Computed values

[rev-vdW-DF2] reaction Rh(cod)(Cp)* → Rh(Cp)* + cod* on Rh(111) precovered with 5.1 H per nm², 1.57 nm² cell, cod: 1,5-cyclooctadiene (remark: DFT didn't follow the whole path): Rh-C distance in the transition state (breaking bond) = 2.24 Å, magnitude of the transition state's imaginary frequency (rigid slab) = 196 cm-1, net Bader charge on the adsorbate in the transition state = 0.32 e, zero-point correction to the forward barrier = -0.16 eV